First-principles data

crystal, space group, functional, length of lattice vector a [angstrom], c lattice constant [angstrom], density [g/cm³], average nearest-neighbour interatomic distance [angstrom], minimum nearest-neighbour distance [angstrom]
Mg2Zn, I4/mmm, DFT-PBE, 3.163, 11.81, 3.205, 2.868, 2.868